[DFT-r2SCAN] 3C-SiC [F-43m], carbon antisite on the silicon site neighboring a carbon antisite on the silicon site, 3C polytype, charge +1, Cs symmetry, atom: the defect's C with the longer distance to its nearest C, with 4 C as neighbours: Einstein wavenumber ν̃_E in the stiffest direction with the remaining atoms held fixed = 775 1/cm, single-atom vibrational frequency along the axis of intermediate stiffness with all other atoms frozen = 693 1/cm, Einstein wavenumber along the softest principal axis (all other atoms fixed) = 625 1/cm